Simulation summary

formula & case & method & remark & highest filled level relative to the wurtzite phase's (aligned at the anions) [eV] & lowest empty level relative to the wurtzite phase's (aligned at the anions) [eV] \\
\hline
Zn+Sn co-substituted GaN in the zinc blende structure (cation site fractions: Zn 4.17%, Sn 4.17%) & relaxed lattice parameters and positions (zero stress), one Ga₄₄Zn₂Sn₂N₄₈ SQS, no configurational averaging & HSE06 on r²SCAN+rVV10 geometries & not checked against measurements & 0.36 & -0.22 \\
Al₀.₇₅Sc₀.₂₅N in the zinc blende structure with silicon occupying 2.08% of the cation sites and carbon 2.08% of the anion sites & relaxed lattice parameters and positions (zero stress), one Al₃₅Sc₁₂SiCN₄₇ SQS, no configurational averaging & HSE06 on r²SCAN+rVV10 geometries & not checked against measurements & 0.00 & -0.75 \\
rock salt GaN with Li on 12.5% of the cation sites and Hf on 25% of the cation sites & stress-free, one quasi-random Ga30Hf12Li6N48 cell & HSE06 on r²SCAN+rVV10 geometries & not checked against measurements & -0.19 & -0.24 \\
Zn/Si co-doped rocksalt Al₀.₆₇Sc₀.₃₃N with 4.17% Zn and 4.17% Si on the cation sites & relaxed lattice parameters and positions (zero stress), one Al₂₈Sc₁₆Si₂Zn₂N₄₈ SQS, no configurational averaging & HSE06 on r²SCAN+rVV10 geometries & not checked against measurements & 0.93 & -0.73 \\
Al₀.₆₇Sc₀.₃₃N in the flat-layer P6_3/mmc-type hexagonal structure (planarity imposed), with Ca on 2.08% and Ti on 2.08% of cation sites & relaxed lattice parameters and positions (zero stress), one Al₃₀Sc₁₆TiCaN₄₈ SQS, no configurational averaging & HSE06 on r²SCAN+rVV10 geometries & not checked against measurements & 1.23 & -0.40 \\
In+Y co-substituted AlN in the zinc blende structure (cation site fractions: In 16.7%, Y 16.7%) & relaxed lattice parameters and positions (zero stress), one Al₃₂In₈Y₈N₄₈ SQS, no configurational averaging & HSE06 on r²SCAN+rVV10 geometries & not checked against measurements & -0.11 & -0.14 \\
rock salt GaN with Mg on 12.5% of the cation sites and Ge on 12.5% of the cation sites & stress-free, one quasi-random Ga36Mg6Ge6N48 cell & HSE06 on r²SCAN+rVV10 geometries & not checked against measurements & -0.24 & -0.76 \\
layered hexagonal (held flat) AlN with In on 8.33% of the cation sites and Lu on 8.33% of the cation sites & stress-free, one quasi-random Al40In4Lu4N48 cell & HSE06 on r²SCAN+rVV10 geometries & not checked against measurements & 1.13 & 0.29 \\
Be+Si co-substituted AlN in the zinc blende structure (cation site fractions: Be 25%, Si 25%) & relaxed lattice parameters and positions (zero stress), one Al₂₄Be₁₂Si₁₂N₄₈ SQS, no configurational averaging & HSE06 on r²SCAN+rVV10 geometries & not checked against measurements & -0.24 & -1.58 \\